Computed values

6H-SiC in P63mc, started as P63mc (form 2); r2SCAN meta-GGA (remark: doubtful: it includes the strain energy of another functional's geometry); energy relative to the P3m1 structure: -0.19 meV/atom